* InHg2AgS4 (I-42m, #121), +3% uniaxial strain along [001], other dimensions held: SOGGA calculated band gap 0.00 eV
* MgCaRb2F6 (Fm-3m, #225): PBEsol0 calculated band gap 9.80 eV